Calculated properties

Within r2SCAN, Reuss's bound at 300 K, AlZr₆C₄ in Cmcm, no. 63 is found to have a Reuss bulk modulus at 300 K by r2SCAN of 164.5 GPa.

Within r2SCAN, Reuss's bound at 300 K, Zr8GeSi7 in P-1 is found to have a Reuss bulk modulus at 300 K by r2SCAN of 141.6 GPa.

Within r2SCAN+rVV10, Reuss's bound at 300 K, rock-salt PbSe in Fm-3m is found to have a Reuss bulk modulus at 300 K by r2SCAN of 50.6 GPa. Experiment gives it a bulk modulus of 48.5 GPa.

GaFe₃Ge₂ in P6/mmm, no. 191 was studied in r2SCAN, Reuss's bound at 300 K, where its Reuss bulk modulus at 300 K by r2SCAN equals 119.6 GPa.